DFT results

Crystal, Symmetry, Case, Theory, "Near-Fermi-level density of states (DOS, window half-width ≈ 0.2 eV) [states/eV per atom]"
Nb₂Si₄TaTi, "Pmm2, no. 25", -1% uniaxial strain along [100], DFT-PBE, 0.441